{"formula": "monoclinic W3Ta2S5Se5", "sg": "#8", "case": "neutral W_i center, 30-atom simulation cell", "xc": "HLE17", "density of states within about 0.4 eV of the Fermi energy [states/eV per atom]": 0.289}